Simulation summary

Within SCAN, intermetallic Mo12Pt2AgAl in P2/m, monoclinic (-2% equibiaxial strain in (010)) is found to have a density of states within about 0.4 eV of the Fermi level of 0.730 states/eV per atom, an energy relative to the unstrained cell of 20.33 meV/atom and a mean in-plane stress, positive in tension of -11.69 GPa. ordered Ga0.2Al0.8As in Imm2, orthorhombic was studied in PBEsol, where its energy of formation equals -0.41 eV per atom. Within PW91, Ge5Si in P3m1 is found to have a calculated band gap of 0.24 eV. Within PBEsol, Sc2YN3 in C2/m is found to have a calculated band gap of 0.00 eV.